DFT results

NbO₂ [C2/m]; DFT (PBE); a-axis lattice constant 13.27 Å; b-axis length 3.885 Å; c 6.863 Å; crystallographic density Dx 5.035 g/cc; ⟨dNN⟩ 1.937 Å; lattice parameter β (conventional cell) 111.3 °; vs experiment: NbO2 (I41/a): density 5980 kg/m³